Simulation summary

Mo$_{6}$TaTi$_{2}$ in #12, (1 0 0) surface plane, t$_{film}$ = 7.7 Å / rev-vdW-DF2 / work function: 3.68 eV
NiMn$_{5}$ in #189, (10$\bar{1}$0) surface plane, t$_{film}$ = 3.7 Å / GGA-PBEsol / work function: 4.44 eV
Y$_{6}$AsSe$_{5}$ in #12, (0 1 0) surface plane, t$_{film}$ = 18.1 Å / HSE06 / work function: 2.60 eV
BiAu$_{2}$Mg in #123, (1 1 0) surface plane, t$_{film}$ = 9.7 Å / HSE12s / work function: 4.12 eV
Co2GaGe2 in P-3m1, (0001) surface, 4.7 Å film / LDA (remark: doubtful) / work function: 4.82 eV
InCaN in #129, (1 0 0) surface plane, t$_{film}$ = 10.9 Å / optB88-vdW / work function: 3.26 eV
Co$_{2}$MnTa in #225, (1 1 0) surface plane, t$_{film}$ = 8.3 Å / r²SCAN / work function: 4.75 eV
MgW4Ir5 in P4/mmm, (110) surface, 5.9 Å film / HSE06 / work function: 4.77 eV